ordered In0.6Ga0.2Al0.2Sb (#44), (1 0 0) surface plane, 6.8 Å film by HSE06 hybrid DFT => E_surf 0.50 J/m²
SrGaAlS4 (#125), (1 0 1) surface plane, 9.2 Å film by PBEsol+D3(BJ) (remark: doubtful: it includes the strain energy of another functional's geometry) => E_surf 0.94 J/m²
CoCu2 (#10), (1 1 0) surface plane, 8.5 Å film by DFT (PBEsol) => E_surf 2.28 J/m²
Mo2AlC (#160), (11-20) surface plane, 7.5 Å film by HSE06 hybrid DFT (remark: doubtful: it includes the strain energy of another functional's geometry) => E_surf 2.63 J/m²